Simulation summary

## reaction Mo((CH3)3CN)2(N(CH3)2)2* → Mo((CH3)3CN)(N(CH3)2)2* + (CH3)3CN* on Mo(110) precovered with 24.0 B per nm², 1.75 nm² cell
r2SCAN+rVV10//rev-vdW-DF2 results
remark: the same calculation in rev-vdW-DF2 missed its lab check on clean surfaces' barriers; the saddle has no imaginary mode on a rigid slab; the surface itself rearranges; the search may have missed a lower arrangement of the layer; DFT didn't follow the whole path
energy of the activated complex relative to the reactant in the gas phase: -3.02 eV
ΔE<sub>TS</sub> relative to the clean surface (gas-phase reference for both): 1.79 eV

## reaction Ru(acac)3* → Ru(CH3C(O)CHC(CH2)O)(acac)2* + H* on Ru(0001) precovered with 7.5 H per nm², 1.59 nm² cell, acac: acetylacetonate
optB88-vdW//rev-vdW-DF2 results
remark: the same calculation in rev-vdW-DF2 missed its lab check on clean surfaces' barriers; any barrier to entering the layer is left out
energy of the activated complex relative to the reactant in the gas phase: -2.49 eV